First-principles data

PBEsol run on InGa4As5 (100) surface in I-4m2, 6.1 Å film finished: IP = 4.87 eV
PBEsol run on NpAl4 in Imma, In substitutional on Al (11-fold site), 6.25% In (remark: not the ground state) finished: length of lattice vector a = 4.436 Å, lattice parameter b = 6.061 Å, cell parameter along the c axis = 13.84 Å, average bond length at the dopant site (11 nearest neighbors) = 2.960 Å, volume change per atom = 2.120 %
PET-MAD-S 1.6 (machine-learned potential) run on Ti2As in Pnma finished: atomic volume = 16.0 Å3/atom
MACE-MPA-0 (machine-learned potential) run on Sr2Au2Al in Fdd2, neutral antisite Al on the Au sublattice, 30-atom cell, from the pure elements finished: E_form = 1.18 eV
PBEsol run on MgAg2Cu (100) surface in I4/mmm, 6.0 Å film finished: γ_surf = 1.19 J/m²
HSE06 run on Ca2LaRh (110) surface in Cmcm, 11.2 Å film finished: density of electronic states g(E) within roughly 0.2 eV on either side of the Fermi level = 0.581 states/eV per atom
HISS run on MgLaRhSi2 in I-4m2, (100) surface, 8.2 Å film (remark: doubtful: it includes the strain energy of another functional's geometry) finished: γ_surf = 1.48 J/m²
SCAN0 run on BiAsSe2Te in C2/m finished: calculated band-gap energy = 1.39 eV
SG4 run on Y3CoTe (110) surface in P21/m, 10.4 Å film finished: density of electronic states g(E) within roughly 0.2 eV on either side of the Fermi level = 0.954 states/eV per atom
r2SCAN+SOC run on PdAu12Ag3 in P4/mmm, neutral Au vacancy (site 5 of 5), 32-atom cell, from the pure elements (remark: doubtful: it includes the strain energy of another functional's geometry) finished: E_form = 0.58 eV
PBEsol+SOC run on K2UO4 (001) surface in I4/mmm, 13.2 Å film finished: EA = 1.98 eV
r2SCAN run on Pd3Sn (100) surface in I4/mmm, 4.1 Å film finished: mean nearest-neighbour distance = 2.716 Å, extent of the slab's atomic coordinates along the surface normal = 2.265 Å, closest atom–atom distance = 2.704 Å
PBEsol+DMFT run on Sc2Fe3Cu (10-10) surface in P63/mmc, 4.2 Å film finished: maximum long-time d-shell magnetic moment in the paramagnetic phase = 2.268 μ_B, largest unscreened (instantaneous) d-shell local moment = 2.551 μ_B
r2SCAN run on HfCuGe2 (101) surface in P4/nmm, 10.4 Å film finished: density of electronic states g(E) within roughly 0.2 eV on either side of the Fermi level = 0.463 states/eV per atom
Stillinger-Weber (force field) run on Cd4ZnSTe4 in Imm2 finished: bulk modulus B0 = 48 GPa
PBEsol run on MnCo (100) surface in Pmma, 9.7 Å film finished: mean nearest-neighbour distance = 2.336 Å, extent of the slab's atomic coordinates along the surface normal = 7.683 Å, closest atom–atom distance = 2.293 Å
HSE06 run on D022 NbPd3 in I4/mmm, Ta substitutional on Nb, 1 in 9 finished: density of electronic states g(E) within roughly 0.4 eV on either side of the Fermi level = 0.346 states/eV per atom
HSE06 run on K2ScRuO6 in Fm-3m, Ba substitutional on K, 1 in 8 (remark: doubtful: it includes the strain energy of another functional's geometry) finished: energy of substitution = -4.20 eV
WC run on Hf9BiSi5 in C2/m, far pair finished: density of electronic states g(E) within roughly 0.4 eV on either side of the Fermi level = 0.633 states/eV per atom
PBEsol run on BaCuZn2 in R3m finished: lowest ω_opt(Γ) (< 0 if imaginary) = 51.93 cm^-1
PBEsol run on Sr3AlO in Pm-3m finished: atomic volume = 26.7 Å3/atom
HSE06+D3 run on ScSe2 in P-1, two-dimensional structure, 1 layer finished: cleavage energy Ecl = 0.29 J/m²
PBEsol run on Ru3PtGeSi3 in P4mm finished: enthalpy of formation = -0.48 eV/atom
PET-OMat-S (machine-learned potential) run on Ir2PtGe4 (001) surface in C2/m, 11.3 Å film finished: γ_surf = 1.15 J/m²
SevenNet-0 (machine-learned potential) run on HgZn2S3 in R3m finished: atomic volume = 22.3 Å3/atom
PBEsol run on Sc6Zr2Ag in P-62m finished: lowest ω_opt(Γ) (< 0 if imaginary) = 72.53 cm^-1
SevenNet-0 (machine-learned potential) run on Mg2SeTe in P4/mmm (remark: without LO-TO splitting) finished: highest phonon wavenumber at q = 0 (without LO–TO splitting) = 212 cm^-1
HSEsol run on Mg4Cu5Zn (110) surface in P4/mmm, 8.7 Å film (remark: doubtful: it includes the strain energy of another functional's geometry) finished: γ_surf = 1.10 J/m²
r2SCAN+rVV10 run on SrLaTeSe (11-20) surface in R3m, 11.0 Å film finished: work function = 2.33 eV
r2SCAN+rVV10 run on CdSnP2 chalcopyrite, As substitutional on Sn, 1 in 8 finished: energy of substitution = 1.51 eV
PBEsol run on FeIrCo4 (110) surface in Pmmm, 6.2 Å film (remark: not the ground state) finished: γ_surf = 2.46 J/m²
SCAN run on Pb2SnSSe2 (100) surface in Imm2, 8.4 Å film finished: calculated lowest direct bandgap = 1.230 eV